rhombohedral Cu3InO6 in R-3m
functional: DFT-r2SCAN
formation energy from the elements: -0.69 eV atom⁻¹

Cu2MnTiO6 in P2/m
functional: r2SCAN+U
formation energy from the elements: -1.85 eV atom⁻¹

BaSm2MnHPO2F2 in R3m
functional: DFT-r2SCAN
formation energy from the elements: -2.78 eV atom⁻¹

triclinic Ga2RuO7 in P-1
functional: r2SCAN+rVV10
formation energy from the elements: -1.36 eV atom⁻¹

orthorhombic ScZr3N5 in Cmcm, treated as non-magnetic
functional: DFT-r2SCAN
formation energy from the elements: -1.86 eV atom⁻¹

monoclinic TiIn2Sn in P2/m
functional: DFT-r2SCAN
formation energy from the elements: -0.20 eV atom⁻¹

CrMoF7 in Cmcm
functional: r2SCAN+U+rVV10
formation energy from the elements: -2.70 eV atom⁻¹

monoclinic CuNiCoSnS4 in Pc
functional: r2SCAN+rVV10
formation energy from the elements: -0.42 eV atom⁻¹

triclinic Zn2InN in P1
functional: DFT-r2SCAN
formation energy from the elements: -0.01 eV atom⁻¹

orthorhombic Co2GeS4 in Pmn21
functional: DFT-r2SCAN
formation energy from the elements: -0.45 eV atom⁻¹

orthorhombic CO2 (carbon dioxide) in P212121
functional: optB86b-vdW
formation energy from the elements: -1.11 eV atom⁻¹

NiZrSnO6 in P212121
functional: r2SCAN+U+rVV10
formation energy from the elements: -2.11 eV atom⁻¹